First-principles data

Calculations on Rh diffusing by the vacancy mechanism in cobalt disilicide [Fm3̄m] (substitutional on the Co site, paired with V_Co) with optB86b-vdW on r2SCAN geometries (remark: not checked against measurements) yield a binding energy of the solute–vacancy pair (positive values mean binding) of 0.00 eV.

With r2SCAN meta-GGA, we obtain for Zn diffusing by the vacancy mechanism in Mo₃Al [Pm3̄n] (substitutional on the Mo site, paired with V_Mo) (remark: not checked against measurements) a binding energy of the solute–vacancy pair (positive values mean binding) of 0.87 eV.

Calculations on Fe migration by the vacancy mechanism in Ti [P63/mmc] (on Ti's site, paired with a vacancy of Ti) with RPBE on r2SCAN geometries (remark: not checked against measurements) yield a binding energy of the solute–vacancy pair (positive values mean binding) of 0.07 eV.

With RPBE on r2SCAN geometries, we obtain for Ti diffusing by the vacancy mechanism in palladium silicide [P6̄2m] (substitutional on the Pd site, paired with V_Pd) (remark: not checked against measurements) a binding energy of the solute–vacancy pair (positive values mean binding) of 0.06 eV.

With RPBE on r2SCAN geometries, we obtain for Ta migration by the vacancy mechanism in RhAl [Pm-3m] (on Rh's site, paired with a vacancy of Rh) (remark: not checked against measurements) a binding energy of the solute–vacancy pair (positive values mean binding) of 0.13 eV.

Calculations on Re migration by the vacancy mechanism in ScAl [Pm-3m] (starting from Re on Sc's site and a vacancy of Sc, whose lowest pair has Re moved to Al's site) with r2SCAN meta-GGA (remark: not checked against measurements; the host rearranges differently round the pair and the lone vacancy) yield a binding energy of the solute–vacancy pair (positive values mean binding) of 0.99 eV.

Calculations on Ge diffusing by the vacancy mechanism in ruthenium monosilicide [Pm3̄m] (substitutional on the Ru site, paired with V_Ru) with r2SCAN meta-GGA (remark: not checked against measurements; may not be converged with the cell's size) yield a binding energy of the solute–vacancy pair (positive values mean binding) of 0.37 eV.

With r2SCAN meta-GGA, we obtain for La diffusing by the vacancy mechanism in OsAl [Pm3̄m] (from substitutional La on the Os sublattice plus an Os vacancy, the most stable pair having La on an Al site) (remark: not checked against measurements; the host rearranges differently round the pair and the lone vacancy) a binding energy of the solute–vacancy pair (positive values mean binding) of 0.57 eV.

With optB86b-vdW on r2SCAN geometries, we obtain for Zr migration by the vacancy mechanism in NbN [P-6m2] (on Nb's site, paired with a vacancy of Nb) (remark: not checked against measurements) a binding energy of the solute–vacancy pair (positive values mean binding) of 0.35 eV.

Calculations on Zr diffusing by the vacancy mechanism in pentatitanium trisilicide [P6₃/mcm] (substitutional on the Ti site, paired with V_Ti) with optB86b-vdW on r2SCAN geometries (remark: not checked against measurements; a structure wasn't relaxed in its final electronic state) yield a binding energy of the solute–vacancy pair (positive values mean binding) of 0.02 eV.

Calculations on Pt migration by the vacancy mechanism in TiB2 [P6/mmm] (on Ti's site, paired with a vacancy of Ti) with RPBE on r2SCAN geometries (remark: not checked against measurements; may not be converged with the cell's size) yield a binding energy of the solute–vacancy pair (positive values mean binding) of 0.66 eV.

Calculations on Os diffusing by the vacancy mechanism in titanium silicon carbide [P6₃/mmc] (substitutional on the Si site, paired with V_Si) with RPBE on r2SCAN geometries (remark: not checked against measurements; the host rearranges differently round the pair and the lone vacancy) yield a binding energy of the solute–vacancy pair (positive values mean binding) of 0.01 eV.